GaGe2P (space group I-42d) was studied in r2SCAN+SOC, where its hole mass (harmonic mean over directions) equals 0.110 m_e. tetragonal AuAlS₂ (space group I4̄2d, tetragonal) was studied in N12, where its hole mass (harmonic mean over directions) equals 0.791 m_e and its highest zone-centre vibration of the computed cell equals 447.5 cm⁻¹. Within r2SCAN+D3(BJ)-ATM, trigonal Rb₆OTe₂ (space group P3̄m1, trigonal) (remark: doubtful) is found to have a hole mass (harmonic mean over directions) of 5.152 m_e. monoclinic CoSn₂I₆ (space group C2/m, monoclinic) was studied in r2SCAN+rVV10, where its hole mass (harmonic mean over directions) equals 0.443 m_e and its largest spin moment on one atom equals 2.534 μB. NaSr2InI6 (space group R3) was studied in DFT-PBEsol, where its hole mass (harmonic mean over directions) equals 4.770 m_e, its shear modulus (Hill average) equals 3.99 GPa, its Young's modulus (Hill average) equals 11.02 GPa, its elastic constant C11 equals 20.45 GPa, its elastic constant C12 equals 13.67 GPa and its elastic constant C13 equals 13.57 GPa. MgZn3S3Te (space group Pmn21) was studied in DFT-r2SCAN, where its hole mass (harmonic mean over directions) equals 0.512 m_e. Within r2SCAN+D3(BJ)-ATM, tetragonal ordered AgIn₀.₅Ga₀.₅Te₂ (space group I4̄2m, tetragonal) (remark: doubtful: the gap is so narrow that the bands may be inverted) is found to have a hole mass (harmonic mean over directions) of 0.096 m_e. Within v2-sregTM, rhombohedral Ca₂AuO₂Cl (space group R3̄m, rhombohedral) (remark: doubtful) is found to have a hole mass (harmonic mean over directions) of 7.341 m_e. rhombohedral CsClF₆ (space group R3̄, rhombohedral) was studied in DFT-r2SCAN (remark: doubtful), where its hole mass (harmonic mean over directions) equals 4.452 m_e. trigonal Ca₂AsH (space group P3̄m1, trigonal) was studied in SCAN+rVV10 (remark: doubtful), where its hole mass (harmonic mean over directions) equals 0.844 m_e. Within DFT-PBEsol, Y2S2Se (space group Immm) (remark: doubtful) is found to have a hole mass (harmonic mean over directions) of 0.636 m_e. Within DFT-PBEsol, monoclinic Sr₂ThAg₂S₅ (space group C2/m, monoclinic) is found to have a hole mass (harmonic mean over directions) of 0.713 m_e, a shear modulus (Hill average) of 23.77 GPa, a Young's modulus (Hill average) of 62.03 GPa, a Poisson's ratio (Hill average) of 0.305 and a longitudinal speed of sound in a polycrystal of 3.894 km/s. Within rVV10, rhombohedral Cu₂ZrCl₆ (space group R3̄, rhombohedral) (remark: doubtful) is found to have a hole mass (harmonic mean over directions) of 1.981 m_e. monoclinic InGaAl₄P₂Sb₄ (space group Cm, monoclinic) was studied in DFT-PBEsol, where its hole mass (harmonic mean over directions) equals 0.159 m_e, its shear modulus (Hill average) equals 31.97 GPa, its Young's modulus (Hill average) equals 81.33 GPa, its highest zone-centre vibration of the computed cell equals 423.3 cm⁻¹, its energy of mixing from GaAl2PSb2 and InAl2PSb2 in the Imm2 structure equals 0.758 meV/atom and its Poisson's ratio (Hill average) equals 0.272. trigonal TlZnInCl₆ (space group P312, trigonal) was studied in DFT-r2SCAN, where its hole mass (harmonic mean over directions) equals 0.777 m_e. Within DFT-r2SCAN, trigonal YSc₄InN₆ (space group P3̄m1, trigonal) is found to have a hole mass (harmonic mean over directions) of 0.409 m_e, a shear modulus (Hill average) of 136.7 GPa, a Young's modulus (Hill average) of 333.5 GPa, an elastic constant C11 of 397.1 GPa and an elastic constant C12 of 106.3 GPa. rhombohedral ordered In₀.₂Ga₀.₂Al₀.₆P (space group R3m, rhombohedral) was studied in DFT-PBEsol, where its hole mass (harmonic mean over directions) equals 0.327 m_e, its shear modulus (Hill average) equals 43.49 GPa, its Young's modulus (Hill average) equals 110.8 GPa, its elastic constant C11 equals 146.7 GPa and its elastic constant C12 equals 52.13 GPa. monoclinic ordered Mg₀.₂₅Cd₀.₅Hg₀.₂₅S₀.₂₅Se₀.₇₅ (space group Pm, monoclinic) was studied in DFT-PBEsol, where its hole mass (harmonic mean over directions) equals 0.185 m_e, its shear modulus (Hill average) equals 15.32 GPa, its Young's modulus (Hill average) equals 41.89 GPa, its highest zone-centre vibration of the computed cell equals 312.7 cm⁻¹, its energy of mixing from Cd3HgSSe3 and Mg3HgSSe3 in the Amm2 structure equals 0.363 meV/atom and its Poisson's ratio (Hill average) equals 0.367. Within DFT-r2SCAN, orthorhombic CaFeOS (space group Cmc2₁, orthorhombic) (remark: doubtful) is found to have a hole mass (harmonic mean over directions) of 3.903 m_e. Within mTASK, hexagonal BaCdOTe (space group P6₃mc, hexagonal) is found to have a hole mass (harmonic mean over directions) of 0.421 m_e. Within DFT-PBEsol, tetragonal ordered MgSe₀.₅Te₀.₅ (space group P4/mmm, tetragonal) (remark: doubtful) is found to have a hole mass (harmonic mean over directions) of 0.323 m_e. Within DFT-PBEsol, KBrCl2 (space group R-3m) is found to have a hole mass (harmonic mean over directions) of 1.638 m_e, a shear modulus (Hill average) of 4.30 GPa, a Young's modulus (Hill average) of 11.72 GPa, an elastic constant C11 of 20.20 GPa and an elastic constant C12 of 14.21 GPa. monoclinic ordered MoTe₀.₂₅S₀.₂₅Se₁.₅ (space group Cm, monoclinic) was studied in GFN1-xTB (tight binding) (remark: doubtful: it relaxed to a cell whose proportions differ from the given one's by over 8%), where its hole mass (harmonic mean over directions) equals 1.325 m_e, its shear modulus (Hill average) equals 26.74 GPa, its Young's modulus (Hill average) equals 67.90 GPa, its highest zone-centre vibration of the computed cell equals 333.7 cm⁻¹ and its Poisson's ratio (Hill average) equals 0.269. Within mBEEF, Sr2TeBr2 (space group R-3m) is found to have a hole mass (harmonic mean over directions) of 0.849 m_e.